First-principles data

Formula	Symmetry	Method	Result
EuAl2As2O7	R32	r2SCAN meta-GGA	mean atoms-in-molecules (AIM) charge on Eu 1.70 e; mean atoms-in-molecules (AIM) charge on Al 2.56 e; mean atoms-in-molecules (AIM) charge on As 1.77 e; mean atoms-in-molecules (AIM) charge on O -1.48 e
K2Mn3V2O8(OH)2	C2/m	HSE06 hybrid DFT	calculated min. direct gap 3.31 eV
Ca5Cu6O12	P2/c	r2SCAN meta-GGA	net spin moment 0.0 μ_B/atom
V2ZnAl	P4/mmm	r2SCAN meta-GGA	mean atomic volume 14 Å³ per atom
BaAg2PuCl8	P-1	r2SCAN+U	principal component of the electric field gradient at the silver site -9.28 ×10²¹ V/m²; asymmetry parameter of the electric field gradient at Ag 0.76; principal component of the electric field gradient at the barium site 9.82 ×10²¹ V/m²; asymmetry parameter of the electric field gradient at Ba 0.73; magnitude of the Ba quadrupole coupling constant 56.0 MHz; highest nuclear quadrupole resonance frequency of barium 30.4 MHz
Zr2Ni3Sn2	R3m	r2SCAN meta-GGA	number of electrons in occupied 5p states per Sn atom 3.2; occupied Sn 5p band centre relative to EF -3.46 eV
Ca2Co7	R-3m	r2SCAN meta-GGA	net spin moment 1.3 μ_B/atom
Lu2Te5O13	P-1	r2SCAN+rVV10	mean Lu Bader volume 11.6 Å³; mean Te Bader volume 17.4 Å³; mean O Bader volume 14.1 Å³
MgV6O15	Cm	r2SCAN+U	net spin moment 0.1 μ_B/atom
Pd5Cu2Au4	C2/m	r2SCAN meta-GGA	closest Au–Au contact distance 2.70 Å; closest Pd–Cu contact distance 2.70 Å; closest Pd–Pd contact distance 2.71 Å; closest Pd–Au contact distance 2.75 Å
La2IrPd	Amm2	r2SCAN meta-GGA	number of electrons in occupied 5d states per La atom 2.1; occupied La 5d band centre relative to EF -2.46 eV; number of electrons in occupied 4f states per La atom 0.2; occupied La 4f band centre relative to EF -2.08 eV; number of electrons in occupied 5d states per Ir atom 8.1; occupied Ir 5d band centre relative to EF -2.21 eV
C11H17N3O3	Pc	r2SCAN+rVV10	46 component of the elastic stiffness tensor in Voigt notation -3.8 GPa
Y2NiAg	P2_1/m	r2SCAN meta-GGA	spectral extent of optical hyperbolicity 0.00 eV; mean imaginary dielectric constant ε₂ due to interband transitions at wavelengths of 800 to 2500 nm 37
BaNpO3	Pnma	r2SCAN+U	energy above the convex hull 0.0 meV/atom; mass per unit volume 8.20 g cm⁻³
AgZn2F6	C2/m	r2SCAN meta-GGA	number of electrons in occupied 4d states per Ag atom 9.3; VBM-referenced center of mass of the occupied Ag 4d partial DOS -2.43 eV; number of electrons in occupied 3d states per Zn atom 9.9; VBM-referenced center of mass of the occupied Zn 3d partial DOS -3.76 eV; number of electrons in occupied 2p states per F atom 5.7; VBM-referenced center of mass of the occupied F 2p partial DOS -3.49 eV
SrSnBr4	C2/m	r2SCAN+rVV10	principal component of the electric field gradient at the strontium site 2.59 ×10²¹ V/m²; asymmetry parameter of the electric field gradient at Sr 0.12; magnitude of the Sr quadrupole coupling constant 19.1 MHz; highest nuclear quadrupole resonance frequency of strontium 3.18 MHz; principal component of the electric field gradient at the tin site 2.64 ×10²¹ V/m²; asymmetry parameter of the electric field gradient at Sn 0.30
CaSbO2Br	P2_1/m	r2SCAN meta-GGA	electron density-of-states effective mass 3.0 m_e; conduction band effective density of states Nc at 300 K 1.3e+20 cm⁻³; energy difference between the first and second conduction bands 0.34 eV; mh 1.1 m_e; DOS effective mass m*_DOS (holes) 1.7 m_e; valence band effective density of states Nv at 300 K 5.6e+19 cm⁻³
PdAs2O6	P-31m	r2SCAN meta-GGA	principal component of the electric field gradient at the arsenic site 2.28 ×10²¹ V/m²; asymmetry parameter of the electric field gradient at As 0.00; magnitude of the As quadrupole coupling constant 17.1 MHz; highest nuclear quadrupole resonance frequency of arsenic 8.57 MHz; principal component of the electric field gradient at the oxygen site -13.7 ×10²¹ V/m²; asymmetry parameter of the electric field gradient at O 0.41
MgFeB4	Cmmm	r2SCAN meta-GGA	N(EF) 0.018 per eV per atom
Ra3Nb2VO9	P-3m1	r2SCAN+U	electron density-of-states effective mass 3.3 m_e; conduction band effective density of states Nc at 300 K 1.5e+20 cm⁻³; energy difference from the first conduction band to the next with the same spin 0.03 eV; mh 2.5 m_e; DOS effective mass m*_DOS (holes) 5.6 m_e; valence band effective density of states Nv at 300 K 3.4e+20 cm⁻³
CsTiVBr6	C2	r2SCAN+U+rVV10 shifted to the HSE06 gap	calculated absorption edge offset above Eg 0.02 eV; optical absorption edge at 10 μm⁻¹ (direct transitions only) 4.10 eV; α_dir(589 nm) 0.00 per μm; η_max of an ideal 0.5 μm thick solar cell (direct transitions only) 8.3 %
Cu2CdSnTe3S	Cm	r2SCAN+rVV10	mean Cu Bader volume 16.4 Å³; mean Cd Bader volume 22.9 Å³; mean Sn Bader volume 24.6 Å³; mean Te Bader volume 37.2 Å³; mean S Bader volume 26.4 Å³
Mn3CrSe6	R3	r2SCAN meta-GGA	magnetic moment on the chromium atom 3.07 Bohr magnetons
Ti4ZnC2Sb	P-6m2	r2SCAN meta-GGA	volume-normalized absorption cross section of a small nanosphere in water (400–700 nm) 17 μm²/μm³; volume-normalized absorption cross section of a small nanosphere in water (700–1350 nm) 5.3 μm²/μm³